crystal; space group; theory; calculated bandgap energy [eV]
rhombohedral Cr2GaN; R-3m; DFT-HSE06; 0.00
FeNiAl2; P4/mmm; DFT-HSE06; 0.00